compound & space group & case & method & remark & phonon-scattering resonance frequency f$_{res}$ [THz] \\
\hline
4H-SiC & P6$_{3}$mc, No. 186 & H$_{i}$, 4H host, defect charge -1 & PBEsol (partly with r²SCAN force constants) + T-matrix & not checked against measurements; the defect's scattering is probably a little low; a weak resonance can come from the cell's size & 6.8 \\